Calculations on β-magnesium silicide (under uniaxial strain of -3.6% in the [001] direction) with r2SCANh yield a calculated E_g^dir of 2.792 eV. In experiments on unstrained Mg2Si (Fm-3m), the smallest direct gap is 2.17 eV.
With PBEsol+D3(BJ), we obtain for In2AlP2As (I-4m2) (-0.8% biaxial strain in the (001) plane) a calculated E_g^dir of 0.815 eV.
Calculations on trigonal AlSnSe3 (P-31m) (at the lattice parameters of InSnSe3) with r2SCAN+rVV10 yield a calculated E_g^dir of 0.960 eV.
Calculations on Hg3ZnSeTe3 (Pmm2) (+0.8% biaxial strain in the (001) plane) with HSE06 hybrid DFT yield a calculated E_g^dir of 0.312 eV.
Calculations on monoclinic K2CdSnS4 (C2) with HSE06 hybrid DFT yield a calculated E_g^dir of 3.017 eV.
With HSE06 hybrid DFT, we obtain for tetragonal Mg4SeTe3 (I-42m) ((001)-plane biaxial strain: -0.8%) a calculated E_g^dir of 3.107 eV.
With HSE06 hybrid DFT, we obtain for tetragonal SbAlO2S (P4mm) a calculated E_g^dir of 3.337 eV and a direction-averaged hole mass m_h (harmonic mean) of 0.450 m₀.
With HSE06 hybrid DFT, we obtain for cubic Rb4ClBr3 (Pm-3m) (under uniaxial strain of -2.4% in the [110] direction) a calculated E_g^dir of 5.508 eV, a total energy per atom referenced to zero strain of 1.069 meV/atom and a uniaxial stress σ (positive in tension) of -0.344 GPa.